At the r2SCAN level, C substituted for Si in the Σ5 (CSL) (210)[001] symmetric tilt grain boundary of Si (diamond structure) (charge number 0, interfacial solute concentration of one atom per 0.99 nm^2) (remark: not checked against measurements) shows an impurity segregation energy from substitutional solution in bulk silicon, energetically most favourable site (negative if bound) of -0.43 eV.